Computed values

Fe2Si7GeAs3P5 (P1); hybrid DFT (HSE06); median energy of the optical transitions: 4.715 eV
HfN$_2$Zn (Fdd2); DFT (r2SCAN); median energy of the optical transitions: 6.492 eV